{"formula": "bixbyite In2O3", "sg": "Ia-3", "case": "N on O's site next to interstitial H, charge +1, spin 1/2, about C1 symmetry, nucleus: O with 4 In at 2.12 to 2.23 Å, 2.89 Å from the atom with the most spin", "xc": "PBEsol on HSE06 geometries", "remark": "this charge is never the stable one; the sign means little, as η is near 1", "quadrupole coupling eQVzz/h of ¹⁷O [MHz]": -2.19}
{"formula": "m-hafnium(IV) oxide", "case": "B dopant on a Hf site, charge +1, spin 1, about C1 symmetry, nucleus: O with 3 Hf at 2.07 to 2.12 Å, 2.85 Å from the atom with the most spin", "xc": "r2SCAN on HSE06 geometries", "remark": "a lower, rearranged state exists", "quadrupole coupling eQVzz/h of ¹⁷O [MHz]": 0.74, "net spin on the atom (in its Voronoi cell) [electrons]": 0.075}
{"formula": "theta-Al2O3", "sg": "C2/m", "case": "vacancy of Al, charge +1, spin 1, on the Al site with 4 O at a mean 1.77 Å, about C1 symmetry, nucleus: O with 1 O at 1.32 Å and 1 Al at 1.90 Å, 5.46 Å from the atom with the most spin", "xc": "r2SCAN on HSE06 geometries", "remark": "the state is in doubt", "quadrupole coupling eQVzz/h of ¹⁷O [MHz]": -14.6, "net spin on the atom (in its Voronoi cell) [electrons]": 0.347}
{"formula": "rutile titanium(IV) oxide", "sg": "P42/mnm", "case": "Ti-site vacancy, charge -3, spin 1/2, about C1 symmetry, nucleus: O with 3 Ti at 1.89 to 2.06 Å, 2.83 Å from the atom with the most spin", "xc": "r2SCAN on HSE06 geometries", "remark": "this charge is never the stable one", "quadrupole coupling eQVzz/h of ¹⁷O [MHz]": 1.51, "net spin on the atom (in its Voronoi cell) [electrons]": 0.026}
{"formula": "baddeleyite (zirconium(IV) oxide)", "case": "C interstitial, charge +1, spin 1/2, about C1 symmetry, nucleus: O with 3 Zr at 2.02 to 2.13 Å, 2.56 Å from the atom with the most spin", "xc": "HSE", "remark": "this charge is never the stable one; the sign means little, as η is near 1", "quadrupole coupling eQVzz/h of ¹⁷O [MHz]": -0.77, "field-gradient asymmetry η": 0.99}
{"formula": "α-quartz silicon(IV) oxide", "case": "Sn dopant on a Si site paired with a F dopant on an O site, charge 0, spin 1/2, about C1 symmetry, nucleus: O with 1 Si at 1.61 Å and 1 Sn at 1.96 Å, 1.96 Å from the atom with the most spin", "xc": "r2SCAN on HSE06 geometries", "quadrupole coupling eQVzz/h of ¹⁷O [MHz]": -4.30, "net spin on the atom (in its Voronoi cell) [electrons]": 0.114}
{"formula": "wurtzite zinc monoxide", "case": "Zn-site vacancy paired with a Cu dopant on a Zn site, charge +1, spin 2, about C1 symmetry, nucleus: O with 3 Zn at 1.90 to 1.91 Å, 3.77 Å from the atom with the most spin", "xc": "r2SCAN on HSE06 geometries", "remark": "the ground state is unsure; sensitive to the k-mesh", "quadrupole coupling eQVzz/h of ¹⁷O [MHz]": 0.56, "net spin on the atom (in its Voronoi cell) [electrons]": 0.174}
{"formula": "monoclinic gallium sesquioxide", "case": "H interstitial paired with a Ga-site vacancy, charge -1, spin 1/2, on the Ga site with 4 O at a mean 1.84 Å, about Cs symmetry, nucleus: O with 2 Ga at 1.98 Å, with the most spin", "xc": "r2SCAN on HSE06 geometries", "quadrupole coupling eQVzz/h of ¹⁷O [MHz]": -13.9, "net spin on the atom (in its Voronoi cell) [electrons]": 0.890}
{"formula": "tetragonal SrTiO3", "sg": "I4/mcm", "case": "vacancy of Ti, charge -3, spin 1/2, about C1 symmetry, nucleus: O with 1 Ti at 1.94 Å and 4 Sr at 2.44 to 3.05 Å, with the most spin", "xc": "r2SCAN on HSE06 geometries", "remark": "this charge is never the stable one; some of the distortion may be the host's own", "quadrupole coupling eQVzz/h of ¹⁷O [MHz]": -11.6, "net spin on the atom (in its Voronoi cell) [electrons]": 0.663}
{"formula": "HfSiO4", "sg": "I41/amd", "case": "vacancy of Si, charge -1, spin 1/2, about C1 symmetry, nucleus: O with 1 Si at 1.63 Å and 2 Hf at 2.14 to 2.22 Å, 2.65 Å from the atom with the most spin", "xc": "HSE", "remark": "the sign means little, as η is near 1", "quadrupole coupling eQVzz/h of ¹⁷O [MHz]": -2.58, "field-gradient asymmetry η": 0.96}
{"formula": "rutile GeO2", "sg": "P42/mnm", "case": "Cu on Ge's site, charge -1, spin 1, about D2h symmetry, nucleus: O with 2 Ge at 1.84 to 1.86 Å and 1 Cu at 1.94 Å, 1.94 Å from the atom with the most spin, mean of 4 alike", "xc": "r2SCAN on HSE06 geometries", "quadrupole coupling eQVzz/h of ¹⁷O [MHz]": 8.17, "net spin on the atom (in its Voronoi cell) [electrons]": 0.140}
{"formula": "hexagonal La2O3", "sg": "P-3m1", "case": "vacancy of La next to a vacancy of O, charge -2, spin 1/2, on the O site with 4 La at a mean 2.39 Å, about Cs symmetry, nucleus: O with 6 La at 2.65 to 2.88 Å, 5.11 Å from the atom with the most spin", "xc": "r2SCAN on HSE06 geometries", "quadrupole coupling eQVzz/h of ¹⁷O [MHz]": 0.77, "net spin on the atom (in its Voronoi cell) [electrons]": 0.031}
{"formula": "hafnium zirconate", "sg": "Pc", "case": "Al dopant on a Zr site, polar orthorhombic phase, Hf and Zr in alternate (001) planes, charge +1, spin 1, about C1 symmetry, nucleus: O with 1 Al at 1.93 Å, 2 Hf at 2.13 to 2.42 Å and 1 Zr at 2.32 Å, 2.7 Å from the atom with the most spin", "xc": "r2SCAN on HSE06 geometries", "remark": "a lower, rearranged state exists; the sign means little, as η is near 1", "quadrupole coupling eQVzz/h of ¹⁷O [MHz]": -1.05}
{"formula": "MgO", "sg": "Fm-3m", "case": "interstitial H next to interstitial H, charge +1, spin 1/2, about D2h symmetry, nucleus: O with 1 H at 1.11 Å and 4 Mg at 2.02 to 2.14 Å, with the most spin, mean of 2 alike", "xc": "r2SCAN on HSE06 geometries", "remark": "this charge is never the stable one", "quadrupole coupling eQVzz/h of ¹⁷O [MHz]": -5.31, "net spin on the atom (in its Voronoi cell) [electrons]": 0.223}
{"formula": "indium gallium zinc oxide", "sg": "P2/m", "case": "O self-interstitial paired with a Mg dopant on a Zn site, Ga and Zn ordered in rows, charge +1, spin 1/2, about Cs symmetry, nucleus: O with 1 O at 1.33 Å, 1 Mg at 2.12 Å and 1 In at 2.23 Å, part of the defect and with the most spin, mean of 2 alike", "xc": "PBEsol on HSE06 geometries", "remark": "the sign means little, as η is near 1", "quadrupole coupling eQVzz/h of ¹⁷O [MHz]": 12.4}